DFT results

We ran r²SCAN+rVV10 on trigonal Sr5Nb4O15 (P-3m1) and found that its magnetization M is 0.0 μB per atom.

We ran HSE06 hybrid DFT on trigonal LaZn2PN4 (P3121) and found that its magnetization M is 0.0 μB per atom.

We ran r²SCAN+rVV10 on a neutral vacancy on the Ge sublattice in rhombohedral BiGeTe3 (R-3) (Ge-rich) and found that its ΔE_f is 1.5 eV.

We ran r2SCAN meta-GGA on hexagonal TaN (tantalum mononitride) (P-62m) and found that its magnetization M is 0.0 μB per atom.

When orthorhombic BaCu3O4 (Cmmm) is calculated with r2SCAN meta-GGA, the Wulff shape elongation is 1.06, the flatness of the minimum-surface-energy crystal shape is 1.625, the Wulff area ratio A_{hkl}/A_total for the dominant form is 54 %, the ⟨γ⟩_Wulff is 0.74 J m⁻², the formation energy at a particle size of 5 nm is -1.212 eV per atom and the ECS sphericity is 0.88.

When F on the O site in cubic STO is calculated with the study of a defect (r²SCAN, against HSE06's band edges), the formation energy of the defect with the Fermi level at mid-gap, under growth conditions that favour it is -1.55 eV.

When La5AgSe8 (I-4) is calculated with HSE06 hybrid DFT, the calculated direct band gap is 2.33 eV.

We ran HSE06 hybrid DFT on monoclinic Mg2GaSbN4 (Pc) and found that its calculated E_gap is 2.9 eV.

When CsSi2BO6 (I41/acd) is calculated with r2SCAN meta-GGA, the formation energy is -2.9 eV per atom.

When the (10-12) face of trigonal BaCu2SnS4 (copper barium tin sulfide) (P3121) is calculated with r²SCAN+rVV10, the surface energy is 0.7 J m⁻².

When LiNbWO6 (R3) is calculated with r2SCAN meta-GGA, the incompressibility is 85 GPa.

When monoclinic Sr3AlGe2 (C2/m) is calculated with r2SCAN meta-GGA, the formation energy is -0.5 eV per atom.